DFT results

According to a collision-limit estimate on ωB97M(2)//PBE0-D3(BJ), the gas-phase reaction SiHMe3 → SiMe3 + H (remark: not checked against measurements) has a log10 of an upper bound on the high-pressure rate constant in s⁻¹ (200 °C) of -26.9, a log10 of an upper bound on the high-pressure rate constant in s⁻¹ (300 °C) of -19.3 and a log10 of an upper bound on the high-pressure rate constant in s⁻¹ (400 °C) of -13.9.